We ran ωB97M-V//r²SCAN+rVV10 on the reaction O-Hf(C5H5)(OH)2* + H2O → O-Hf(OH)3* + CpH (co-reactant's ligand exchange; following O-H* + HfCp(NMe2)3 → O-Hf(C5H5)(NMe2)2* + HNMe2 and then O-Hf(C5H5)(NMe2)2* + H2O → O-Hf(C5H5)(NMe2)(OH)* + HNMe2 and then O-Hf(C5H5)(NMe2)(OH)* + H2O → O-Hf(C5H5)(OH)2* + HNMe2; the grafted Hf is bonded to one O of the surface) on α-cristobalite SiO2(101) surface with a single-silanol density of 4.9 nm⁻² (in-plane supercell area 1.63 nm²) (remark: r2SCAN+rVV10 missed its lab check on barriers; a higher saddle may lie on the way) and found that its activation barrier (from the adsorbed state) is 1.43 eV, its transition-state energy (relative to the separated reactants) is 0.75 eV and its reverse barrier (from the adsorbed products) is 0.82 eV. When the reaction Si-H* + Ru(EtCp)2 → Si-Ru(EtCp)* + EtCpH (Ru(EtCp)2 = bis(ethylcyclopentadienyl)ruthenium) at a full inhibitor layer of (dimethylamino)trimethylsilane (bound by SiMe3(NMe2) + H* → SiC3H9* + C2H7N; 3.4 per nm²) on 2×1 reconstruction of Si(100) with one OH and one H coadsorbed on each dimer and OH at the same end of every dimer in a row (in-plane cell area 1.18 nm²) is calculated with optB88-vdW//r²SCAN+rVV10 (remark: not checked against measurements; crowded by its periodic images; from a constrained structure, not a true saddle), the activation barrier (from the adsorbed state) is 7.80 eV.